At the r2SCAN level, YRh5 (P6/mmm) shows a computed band gap of 0.00 eV. As measured, it has a band gap of 0 eV (a metal, no gap).

At the HSE06 level, palmierite-type Ba3Nb2O8 shows a computed band gap of 6.19 eV.

According to HSE06, Sr2Bi2S5 (Pnma, orthorhombic) has a computed band gap of 1.74 eV.

At the HSE06 level, Y2TeSe2 (Immm, orthorhombic) shows a computed band gap of 2.14 eV.

At the HSE06 level, SrZrN2 (I41/amd, tetragonal) shows a computed band gap of 0.74 eV.

At the HSE06 level, CaMn2SnO6 (R3, rhombohedral) shows a computed band gap of 2.62 eV.

According to HSE06, MgSnO3 (R3c, rhombohedral) has a computed band gap of 4.23 eV. Measurements on MgSnO3 (phase not stated) find an optical gap of 3.38 eV (film, direct allowed, spray-deposited from 1:1 Mg:Sn solution, annealed at 500 C, Tauc plot).

At the r2SCAN+U level, Mg4VO5 (I4/mmm, tetragonal) shows a computed band gap of 1.84 eV.

According to HSE06, Li2HgCl4 (I-42m, tetragonal) has a computed band gap of 4.26 eV.

According to HSE06, BeAl2SiN4 (I-4) has a computed band gap of 4.68 eV.

According to r2SCAN, FeNi8 (I4/mmm) has a computed band gap of 0.00 eV.

According to HSE06, KNaLaNbO5 (P4/nmm) has a computed band gap of 5.07 eV.

At the r2SCAN+U+rVV10 level, LiVSiO4 (Cmcm) shows a computed band gap of 1.68 eV.

According to GW (G₀W₀@HSE06), Hg3Te2Br2 (I213) has a computed band gap of 3.20 eV. In the lab, it shows a band gap of 2.7 eV (cubic).

According to r2SCAN+rVV10, Ba3S4I2 (C2/c, monoclinic) has a computed band gap of 2.47 eV.

At the HSE06 level, thiospinel MgCr2S4 shows a computed band gap of 2.40 eV.